Calculated properties

| crystal | system | functional | calculated smallest valence-to-conduction band gap at the same k-point [eV] |
|---|---|---|---|
| 1T-SSeSn | +1% equibiaxial strain in (0001) | r²SCAN+D3(BJ) | 1.686 |